DFT results

Q: What does r2SCAN meta-GGA give for the (10-14) surface of Hf3GeC2 (R-3m)?
A: The γ_surf is 1.9 J/m^2.

Q: What does r2SCAN meta-GGA give for the (1 0 3) face of TiNbMn4Sb2 (#123)?
A: The γ_surf is 1.2 J/m^2.

Task: estimate the r2SCAN meta-GGA result for the (211) surface of Rb3AgO (Pm-3m) (remark: may be polar).
Answer: γ_surf 0.2 J/m^2

Q: What does DFT (PBEsol) give for the (11-20) face of Zr6MnRu3Al2O2 (#166)?
A: The γ_surf is 2.1 J/m^2.

Q: What does r2SCAN+D4 give for the (0001) surface of GaGeTe (R-3m)?
A: The γ_surf is 0.1 J/m^2.

Q: What does r2SCAN meta-GGA give for the (2 1 0) face of perovskite calcium manganate (#62)?
A: The γ_surf is 1.6 J/m^2.

Task: estimate the r2SCAN meta-GGA result for the (1 1 0) face of Heusler Ni2FeSn.
Answer: γ_surf 1.4 J/m^2

Q: What does r2SCAN meta-GGA give for the (10-10) face of Zn2Ti3O8 (#143) (remark: perhaps lowered by a distortion)?
A: The γ_surf is 0.8 J/m^2.

Q: What does r2SCAN meta-GGA give for the (1 1 0) face of Cs2Au2Sn (#141)?
A: The γ_surf is 0.2 J/m^2.